Calculations on trigonal BiIn2Te3 [P-3m1] with DFT (PBEsol) (remark: without LO-TO splitting) yield a highest Γ-point phonon frequency of 112 1/cm.
Calculations on a Ta_{Mo} center in hexagonal ordered W0.5Mo0.5Te2 [P-6m2] (1 in 4) with rev-vdW-DF2 yield a calculated largest energy gap near the Fermi level of 0.679 eV and a calculated HOMO-LUMO gap of 0.000 eV.
Calculations on B20 cobalt monogermanide (001) [P2_13] (4.6 Å film) with DFT (PBE) (remark: doubtful: a missing or small moment may come from starting with too little spin, or none) yield a surface formation energy of 1.2 J m-2.
Calculations on monoclinic Pb3SSe4Sn2 [Cm] with r2SCAN meta-GGA yield a mean bond length at the S site for 6-fold coordination of 3.000 Å and a mean bond length at the Se site for 6-fold coordination of 3.069 Å.
Calculations on monoclinic ordered In0.8Al0.2As0.4P0.4Sb0.2 [C2] with PBEsol+D3 yield a hole effective mass (harmonic mean over directions) of 0.094 m0 and an In4AlP4Sb–In4AlAs4Sb mixing energy (I-4 endmembers as reference) of 0.741 meV per atom.
With DFT (PBE), we obtain for a Hg_{Ga} center in rhombohedral ordered Ga0.25Al0.75Sb [R3m] (1 in 4) (remark: doubtful) a total magnetization of the cell of 0.469 μ_B and a largest single-site spin moment (m_max) of 0.045 μ_B.
Calculations on a Cu_{Ni} center (site 2 of 2) in tetragonal Al6IrNi2Ru3 [P4mm] (1 in 4) with DFT (PBE) (remark: doubtful: the average over energy may be far from the value at the Fermi level itself, and can even change the other way) yield an electronic DOS in a window of about ±0.4 eV centered on the Fermi energy of 0.359 states/eV per atom.
With HSE06@PBE, we obtain for wurtzite aluminum monophosphide (11-20) [P6_3mc] (7.7 Å film) a calculated band gap of 2.6 eV. In the lab, bulk AlP (F-43m) shows a band gap of 2.45 eV (300 K).
Calculations on a neutral Sb vacancy in Ba2BiSb2 [C2/m] (25-atom cell) with optB88-vdW yield an electronic DOS in a window of about ±0.4 eV centered on the Fermi energy of 0.291 states/eV per atom.
With PET-OMat-S+D3(BJ) (machine-learned potential), we obtain for a neutral Al vacancy in LiAlO2 [P41212] (32-atom cell, from the pure elements) a defect formation energy of 13.0 eV.
Calculations on orthorhombic NiPtSi2 (010) [Pmc2_1] (11.6 Å film) with DFT (PBEsol) yield an electronic DOS in a window of about ±0.2 eV centered on the Fermi energy of 0.489 states/eV per atom.
With DFT (PBEsol), we obtain for V3Co [Pm-3n] a length of lattice vector a of 4.603 Å. In experiments on it, a = 4.675 Å (cubic).
Calculations on rutile vanadium(IV) oxide (100) (4.6 Å film) with DFT-LDA (remark: doubtful: it includes the strain energy of another functional's geometry) yield a surface formation energy of 1.2 J m-2.
With DFT-LDA, we obtain for a P_{Se} center in hexagonal MoSSe [P-6m2] (under +2% of biaxial strain in the (0001) plane, 1 in 8) (remark: doubtful: it includes the strain energy of another functional's geometry) a ΔE_sub of 1.2 eV.
Calculations on the (100) surface of Sc3Al2N5 [C2/m] (4.4 Å film) with DFT (PBEsol) yield a work function φ of 3.4 eV.
With r2SCAN meta-GGA, we obtain for a V_{Mo} (q = 0) center (next to 3 S and 3 Te) in a sheet of ordered MoSe0.25S0.75Te (36-atom cell, from the pure elements) (remark: doubtful: it includes the strain energy of another functional's geometry) a defect formation energy of 4.9 eV.
Calculations on trigonal CrFe4S8Ti3 [P-3m1] with SevenNet-l3i5 (machine-learned potential) (remark: doubtful: it relaxed to a cell whose proportions differ from the given one's by over 8%) yield a mean atomic volume of 13 Å3/atom.
Calculations on a Ge_{Sb} center in cubic AgCl6CsRbSb [F-43m] (1 in 4) with DFT (PBEsol) (remark: doubtful) yield a ΔE_sub of 0.1 eV.
Calculations on theta-Al2Cu (101) (5.7 Å film) with PET-OMat-S (machine-learned potential) yield a surface formation energy of 1.1 J m-2.
Calculations on a (0001) thin film of elemental rhodium (Rh) (about 11 Å thick, with Co for the outermost Rh) with DFT (PBEsol) yield a work function φ of 4.8 eV.
With DFT (PBE), we obtain for hexagonal tungsten mononitride (WN) [P6_3/mmc] a length of lattice vector a of 2.857 Å and a c of 11.62 Å.
With MEAM (force field), we obtain for orthorhombic Al6Co [Immm] (remark: without LO-TO splitting) a highest Γ-point phonon frequency of 384 1/cm.
Calculations on cubic ordered AlSb0.75As0.25 [P-43m] with HSE06 hybrid DFT yield a calculated band gap of 1.4 eV.
With DFT-LDA, we obtain for a (100) thin film of sodium zinc antimonide (NaZnSb) (about 9 Å thick, with Sn for the outermost Zn) an EA of 3.7 eV.